First-principles data

DFT-r2SCAN run on CuInZrSe3 (P21/m) finished: magnitude of the In quadrupole coupling constant = 48.6 MHz, position of the highest-frequency peak in the indium NQR spectrum = 8.04 MHz, electric field gradient (EFG) Vzz at zirconium nuclei = -2.58 ×10²¹ V/m², EFG asymmetry (Zr) = 0.39, magnitude of the Zr quadrupole coupling constant = 11.0 MHz, position of the highest-frequency peak in the zirconium NQR spectrum = 3.20 MHz
DFT-r2SCAN run on HfPd8 (I4/mmm) finished: Drude plasma frequency = 5.06 eV, Fermi-surface rms average of vF = 4.31 ×10⁵ m/s, ρλ = 10.3 ×10⁻¹⁶ Ω m², ωp,min = 4.91 eV, largest principal value of ωp = 5.13 eV, resistivity × MFP along the best axis = 9.80 ×10⁻¹⁶ Ω m²